Calculated properties

[r2SCAN+rVV10] Cu2NiAl in Fm-3m: frequency of the lowest Γ-point optical mode (negative values denote imaginary frequencies) = 182.4 cm⁻¹
[GFN1-xTB (tight binding)] B6N5Sb in R32 (remark: doubtful: it relaxed to a cell whose proportions differ from the given one's by over 8%): frequency of the lowest Γ-point optical mode (negative values denote imaginary frequencies) = -211.9 cm⁻¹
[non-SCC DFTB+LJ (tight binding)] moly disulfide, free-standing 2D crystal, uniaxial strain of +3% parallel to the shortest primitive vector: frequency of the lowest Γ-point optical mode (negative values denote imaginary frequencies) = 476.4 cm⁻¹
[PBEsol] MgTe3 in P-42_1m, (001) plane strained biaxially by -3%: frequency of the lowest Γ-point optical mode (negative values denote imaginary frequencies) = 30.34 cm⁻¹
[MACE-MPA-0 (machine-learned potential)] TiNiCuLi in P4mm (remark: doubtful: it relaxed to a cell whose proportions differ from the given one's by over 8%): frequency of the lowest Γ-point optical mode (negative values denote imaginary frequencies) = 105.5 cm⁻¹
[r²SCAN] ordered Ga0.5In0.5Sb in P3m1: frequency of the lowest Γ-point optical mode (negative values denote imaginary frequencies) = 27.46 cm⁻¹
[SevenNet-0 (machine-learned potential)] Sc2InBN4 in P4/mmm: frequency of the lowest Γ-point optical mode (negative values denote imaginary frequencies) = -528.5 cm⁻¹
[rigid-ion Morse (force field)] ordered Ge0.5Si0.5O2 in Cmmm, (001) plane strained biaxially by -0.8%: frequency of the lowest Γ-point optical mode (negative values denote imaginary frequencies) = 178.6 cm⁻¹
[MACE-MPA-0 (machine-learned potential)] Si5CGe4 in Imm2, +1.5% biaxial strain parallel to (001), zero out-of-plane strain: frequency of the lowest Γ-point optical mode (negative values denote imaginary frequencies) = 73.25 cm⁻¹
[PET-OMat-S (machine-learned potential)] ordered Nb0.5Ta0.5Si in P4/mmm: frequency of the lowest Γ-point optical mode (negative values denote imaginary frequencies) = -76.10 cm⁻¹
[r²SCAN] In2AlAs2Sb in P3m1, at p = 2 GPa: frequency of the lowest Γ-point optical mode (negative values denote imaginary frequencies) = 34.51 cm⁻¹
[LDA] AuAgO8Br2 in R3m: frequency of the lowest Γ-point optical mode (negative values denote imaginary frequencies) = -79.92 cm⁻¹
[PBE] CdZnSeTe in R3m: frequency of the lowest Γ-point optical mode (negative values denote imaginary frequencies) = 35.48 cm⁻¹
[SevenNet-0 (machine-learned potential)] ZrCoP in F-43m: frequency of the lowest Γ-point optical mode (negative values denote imaginary frequencies) = 201.7 cm⁻¹
[PBEsol] zinc blende boron monoarsenide, strained +3.38% in shear between [001] and [110]: frequency of the lowest Γ-point optical mode (negative values denote imaginary frequencies) = 675.9 cm⁻¹, direction-averaged optical dielectric constant = 9.911, polarization-averaged long-wavelength refractive index = 3.148 [lab value: unstrained BAs (zincblende, F-43m): refractive index 3.04 (at 908 nm)]
[PBE+D3(BJ)] epsilon-gallium monoselenide: frequency of the lowest Γ-point optical mode (negative values denote imaginary frequencies) = 18.58 cm⁻¹